Calculated properties

r2SCAN+rVV10 predicts that the removal of one surface atom as H2O(g) on α-cristobalite SiO2(101) surface carrying 4.9 fluorine atoms per nm² that has then adsorbed 4.9 HF per nm² (1.63 nm² cell) (remark: not checked against measurements; a rebuilt layer, which a real surface needn't reach; an upper bound) has an energy of removal at the most favourable site found, using surface ligands where any are needed of 0.37 eV. hybrid DFT (HSE06) gives polar orthorhombic HfO2 containing Sn on 6.25% of cation sites and uncompensated V_O on 1.56% of O sites (stress-free, one quasi-random Hf30Sn2O63 cell, single domain, axis 1 the long one and 3 along the polarization as counted from fluorite) (remark: not checked against measurements) a piezoelectric charge coefficient (d33) of -1.7 pm/V, a piezoelectric charge coefficient (d31) of -6.3 pm/V, a piezoelectric charge coefficient (d32) of -1.7 pm/V, a piezoelectric charge coefficient (d15) of -5.3 pm/V, a piezoelectric charge coefficient (d24) of 5.1 pm/V and a clamped-film piezoelectric coefficient d33,f along c of -3.50 pm/V. r2SCAN ΔSCF on r2SCAN+rVV10 geometries predicts that a surface O atom (bonded to Mo of the adsorbate; 1.9 Å above the adsorbate-free surface's top heavy atom) beside reacted MoF6 (turned into F6MoO (with O from the slab, on In and Zn)) on amorphous InGaZnO4 with a surface OH density of 6.9 nm⁻² (coverage 0.86 per nm²) (remark: its lab check passed, but had no case like this; one small patch, and a learned potential made the glass; the surface is metastable, as it has a lower form; other products may be lower; less sure, as electrons probably drifted into a level that the hole pulls down) has a BE(O 1s) relative to E_vac of the surface prior to adsorption (single-line experimental calibration) of 536.88 eV, a binding energy offset of the oxygen 1s photoemission peak from the substrate's own peak of 2.33 eV and a final-state component of the O 1s CLS (referenced to the substrate line) of 0.13 eV. DFT (LDA) gives Zn-Si co-doped wurtzite GaN with 8.33% Zn and 8.33% Si on the cation sites ((0001) film at -2% biaxial strain, one quasi-random Ga40Zn4Si4N48 cell) (remark: the same calculation in r2SCAN+rVV10 missed its lab check) an optical dielectric constant normal to the c-axis of 5.50 and an εzz^∞ (z ∥ c) of 5.88.